{"formula": "Rh", "sg": "Fm-3m", "case": "randomly placed Si atoms on Rh sites, 12.0 per 100 lattice sites", "xc": "GGA-PBEsol", "r.m.s. atomic displacement √⟨u²⟩ relative to the lattice sites [Å]": 0.11, "largest principal strain against the perfect crystal at equal volume (in any cell, uncertain by up to 2 points) [%]": 0.7}
{"formula": "dinickel silicide (Ni2Si)", "sg": "Pnma, no. 62", "case": "randomly distributed Si vacancies, defect-to-lattice-site ratio 3.1:100, corresponding to 9% of the silicon positions", "xc": "GGA-PBEsol", "r.m.s. atomic displacement √⟨u²⟩ relative to the lattice sites [Å]": 0.07, "largest principal strain against the perfect crystal at equal volume (in any cell, uncertain by up to 2 points) [%]": 0.5}
{"formula": "titanium trialuminide (Al3Ti)", "sg": "I4/mmm, no. 139", "case": "randomly distributed Ti vacancies, D0_22 phase, defects on 48% of Ti sites, or 12.0 per 100 total sites", "xc": "GGA-PBEsol", "remark": "many defects may have changed form on relaxing; a cell changed shape, which a film might not allow", "r.m.s. atomic displacement √⟨u²⟩ relative to the lattice sites [Å]": 0.18, "largest principal strain against the perfect crystal at equal volume (in any cell, uncertain by up to 2 points) [%]": 6.2}
{"formula": "hafnium mononitride (HfN)", "sg": "Fm-3m, no. 225", "case": "random distribution of Mo on the Hf sublattice, defect-to-lattice-site ratio 2.9:100, corresponding to 6% of the hafnium positions", "xc": "GGA-PBEsol", "r.m.s. atomic displacement √⟨u²⟩ relative to the lattice sites [Å]": 0.04, "largest principal strain against the perfect crystal at equal volume (in any cell, uncertain by up to 2 points) [%]": 0.2}
{"formula": "nickel monosilicide (NiSi)", "sg": "Pnma, no. 62", "case": "random distribution of C on the Si sublattice, defect-to-lattice-site ratio 3.1:100, corresponding to 6% of the silicon positions", "xc": "GGA-PBEsol", "r.m.s. atomic displacement √⟨u²⟩ relative to the lattice sites [Å]": 0.13, "largest principal strain against the perfect crystal at equal volume (in any cell, uncertain by up to 2 points) [%]": 1.0}
{"formula": "ZrN", "sg": "Fm-3m", "case": "randomly placed C atoms on N sites, 12.0 per 100 lattice sites, or 24% of the N sites", "xc": "GGA-PBEsol", "r.m.s. atomic displacement √⟨u²⟩ relative to the lattice sites [Å]": 0.02, "largest principal strain against the perfect crystal at equal volume (in any cell, uncertain by up to 2 points) [%]": 0.2}
{"formula": "titanium monosilicide (TiSi)", "sg": "Pnma, no. 62", "case": "randomly distributed Ti vacancies, defect-to-lattice-site ratio 6.2:100, corresponding to 12% of the titanium positions", "xc": "GGA-PBEsol", "r.m.s. atomic displacement √⟨u²⟩ relative to the lattice sites [Å]": 0.10, "largest principal strain against the perfect crystal at equal volume (in any cell, uncertain by up to 2 points) [%]": 1.0}
{"formula": "titanium disilicide (TiSi2)", "sg": "Fddd, no. 70", "case": "antisite mixing between the sublattices, S_LRO = 0.89, versus 1 for the ordered crystal and 0 for random site occupancy", "xc": "GGA-PBEsol", "r.m.s. atomic displacement √⟨u²⟩ relative to the lattice sites [Å]": 0.15, "largest principal strain against the perfect crystal at equal volume (in any cell, uncertain by up to 2 points) [%]": 0.7}